Computed values

amorphous In-Ga-Zn oxide (In:Ga:Zn = 1:2:1), In atom (neighbours O at 2.07, 2.08, 2.08, 2.10 and 2.63 Å; nearest metal Ga at 2.97 Å; 2.81 Å from the defect) at interstitial H (charge +1; as a hydroxyl; nearest metals Ga at 2.3 Å, Ga at 2.4 Å, In at 2.8 Å, Ga at 2.9 Å and In at 3.0 Å) | LAK on r²SCAN geometries (remark: such values missed their lab check, which had only other elements; a learned potential made the glass; includes a lasting rearrangement of the glass) | quadrupole coupling C_Q of ¹¹⁵In: -232 MHz | field-gradient asymmetry η: 0.33
amorphous InGaZnO_x (In/Ga/Zn molar ratio 4/1/1), O atom (bonded to 3 In; 3.76 Å from the defect) at an O vacancy holding one H (charge -1; as H on metal; the missing O was bonded to 2 In, 1 Ga and 1 Zn; nearest metals Zn at 2.0 Å, In at 2.2 Å, In at 2.3 Å, Ga at 2.5 Å and Ga at 3.3 Å) | LAK on r²SCAN geometries (remark: such values missed their lab check; a learned potential made the glass; it may ionize in a larger cell; metals trap two of the electrons, and in HSE06 such forms are almost never as stable as charge +1) | quadrupole coupling C_Q of ¹⁷O: 4.68 MHz
clean titanium (0001) surface, ordered monolayer of the phosphonic acid C12H27O3P (R-PO(OH)2 → RPO3H* + ½ H2, R = dodecyl), molecules packed at 3.85 per nm², 2 to a cell | BEEF-vdW on rev-vdW-DF2 geometries (remark: not checked against measurements; r2SCAN+rVV10's magnetism here may be an artefact; a packing that reacted further is lower, so the layer may not last; without spin, though the layer may be magnetic) | reaction energy per molecule (from the uncoated surface and the gas, negative if favourable): -4.09 eV
O vacancy close to the Si(111)/SiO2 interface, distance to interface 1 = 2.4 Å, in a-SiO2, Si coordination number 2 | HISS (remark: one site in one model; one charge is only metastable; the carrier is trapped on other atoms nearby; its rebonding leaves an atom further out short of a bond; the same calculation in HSE06 missed its lab check) | transition level above valence band of Si (+1/0): -0.41 eV
amorphous In-Zn oxide (In:Zn = 5:1), O atom (of those within 4 Å) whose 1s level changes most at an O vacancy (charge +2) | LAK on r²SCAN geometries (remark: such values missed their lab check; a learned potential made the glass; some sites aren't minima in HSE06; some sites include a lasting rearrangement of the glass) | size of the quadrupole coupling C_Q of ¹⁷O (mean over the 8 sites where it's bonded to 3 In and 1 Zn): 2.41 MHz | size of the quadrupole coupling C_Q of ¹⁷O (mean over the 13 sites where it's bonded to 4 In): 2.53 MHz
wurtzite gallium(III) nitride in P63mc, cadmium–lithium defect pair (Cd_Ga–Li_i), +1 charge state, S = 1/2, symmetry close to Cs | HSE | net spin on all the Cd atoms: 0.04 electrons | net spin on all the Ga atoms: -0.04 electrons | net spin on all the Li atoms: 0.00 electrons | net spin on all the N atoms: 1.00 electrons
aluminium arsenide in F-43m, sheared along [11-2] on the (111) plane with hydrostatic pressure held at 8 GPa, remaining stresses relaxed, stress and strain referenced to the hydrostatically compressed crystal | r²SCAN | strain normal to the plane (at 21% shear strain): -0.5 % | strain normal to the plane (at 24.5% shear strain): -0.8 % | strain normal to the plane (at 28% shear strain): -1.2 % | strain normal to the plane (at 31.5% shear strain): -1.5 % | strain normal to the plane (at 35% shear strain): -1.9 % | strain normal to the plane (at 38.5% shear strain): -2.4 %
the gas-phase reaction Nb(CH3)3Cl2 → Nb(CH3)3Cl + Cl | a collision-limit estimate on r²SCAN-D4//PBE0-D3(BJ) with Lindemann falloff (remark: not checked against measurements) | log10 of an upper bound on the rate constant in s⁻¹ (300 °C, in 100 Pa of N2): -17.3
reaction Al(hfac)Cl2* → Al(hfac)Cl* + Cl* on Al/Cu-terminated η2-CuAl(001) (axes b < c < a), hfac: hexafluoroacetylacetonate | r²SCAN+rVV10//rev-vdW-DF2 (remark: the same calculation in rev-vdW-DF2 missed its lab check) | activation barrier from the adsorbed reactant: 0.10 eV | energy of the transition state relative to the gas-phase reactant: -3.25 eV
Mo(110)-(2×1)-O with O in threefold hollows at half-monolayer coverage, band of the antisymmetric C-H stretch of CH3 bonded to N (3 modes per cell) at the reacting site after the step SiMe3(NMe2) → SiMe3* + NMe2*, 1.1 nm² surface cell | r²SCAN+rVV10 (remark: such values missed their lab check in r2SCAN+rVV10; the product may have lower forms) | harmonic wavenumber of the band's lowest mode: 3051 cm-1 | harmonic wavenumber of the band's highest mode: 3066 cm-1
HCl-mediated Ge–Se bond scission in the GeSe model cluster GeH2(OH)-SeGeH3 in water, 3 extra explicit H2O, [preassociated etchant] = 1 M, associative mechanism | ωB97M-V/C-PCM//B3LYP-D4 (remark: this method missed its lab check; the change with temperature is unreliable) | log10 of the Eyring rate per bond in s⁻¹ (80 °C, 1 mol/L of preassociated etchant): 1.4
HCHO(ad) → CH2(ad) + O(ad) on Cp/Ru(0001) (Cp precoverage 1.9 × 10¹⁴ cm⁻²), supercell area of 1.59 nm² | rev-vdW-DF2 (remark: not checked against measurements) | reaction energy (each species adsorbed separately): -0.98 eV